compound  system  theory  remark  E_ads of the reactant prior to reaction (more negative = stronger binding) [eV]  ΔE (separated reactants → separated products) [eV]  reaction energy with products still adsorbed, relative to the separated reactants [eV]
amorphous SiO₂ surface with an F coverage of 4.1 nm⁻²  etch step (*O)SiF3 + Cl(g) → *O• + SiClF3(g) (Cl• breaking the last Si-O back bond, from the Si side; once the site has reacted with 2 HF), initial bond lengths at one Si site: Si–F 1.56, 1.57, 1.57 Å, Si–O 1.60 Å, cell area 1.45 nm²  r2SCAN+rVV10  not checked against measurements; one patch of a glass that a learned potential made; one site of one small amorphous model; the surface is metastable, as it has a lower form; without the halogen atom's spin-orbit coupling  -0.29  1.46  0.91